First-principles data

r2SCAN+rVV10 gives monoclinic VMnKTe$_3$ (space group P2$_1$/m) an avg. Bader charge (K) of 0.80 e, an avg. Bader charge (Mn) of 0.82 e, an avg. Bader charge (V) of 1.18 e and an avg. Bader charge (Te) of -0.93 e.
r2SCAN meta-GGA predicts that tetragonal Pt$_3$LaSb (space group I4mm) has a La-5d N(E$_F$) per eV per La atom of 0.39, a La-4f N(E$_F$) per eV per La atom of 0.096, a Pt-5d N(E$_F$) per eV per Pt atom of 0.38, a Sb-5s N(E$_F$) per eV per Sb atom of 0.040 and a Sb-5p N(E$_F$) per eV per Sb atom of 0.54.
r2SCAN meta-GGA predicts that rhombohedral Sc$_2$PS (space group R-3m) has a DOS(E$_F$) of 0.37 per eV per atom.
r2SCAN meta-GGA predicts that monoclinic Ni$_4$Ti$_2$ZrP$_4$ (space group Pm) has an Im ε$_{inter}$ at ħω = 3 eV of 15 and an Im ε$_{inter}$ at ħω = 5 eV of 9.7.
r2SCAN meta-GGA gives monoclinic FeCaBaN$_2$ (space group C2/m) a bulk modulus of 58 GPa.
r2SCAN meta-GGA gives rhombohedral SnCu$_2$Ba (space group R-3m) a Cu quadrupolar coupling constant C$_Q$ (absolute value) of 33.1 MHz, a position of the highest-frequency peak in the copper NQR spectrum of 16.6 MHz, an EFG V$_{zz}$ (Sn) of 0.50 ×10²¹ V/m² and a η$_Q$(Sn) of 0.00.
r2SCAN meta-GGA gives orthorhombic RhScSi (space group Pnma) a 44 component of the elastic stiffness tensor in Voigt notation of 100 GPa, a 55 component of the elastic stiffness tensor in Voigt notation of 85.2 GPa and a 66 component of the elastic stiffness tensor in Voigt notation of 96.6 GPa.
r2SCAN+rVV10 gives tetragonal Y$_5$PTe$_4$ (space group I4/mmm) a spectral width of the hyperbolic regime of 0.65 eV and an average interband contribution to Im(ε) in the 800–2500 nm range of 9.5.